{"formula": "am-InGaZnO4", "case": "In atom (bonded to 6 O; 3.91 Å from the defect) (the lower in coupling of 2 such) at an O vacancy holding one H (charge -1; as H on metal; the missing O was bonded to 2 In and 2 Zn; nearest metals In at 2.0 Å, Zn at 2.0 Å, In at 2.5 Å, Zn at 2.8 Å and Ga at 3.6 Å)", "xc": "LAK on r2SCAN geometries", "remark": "such values missed their lab check, which had only other elements; a learned potential made the glass; it may ionize in a larger cell; metals trap two of the electrons, and in HSE06 such forms are almost never as stable as charge +1; the sign means little, as η is near 1", "nuclear quadrupole interaction constant C_Q(¹¹⁵In) [MHz]": 105}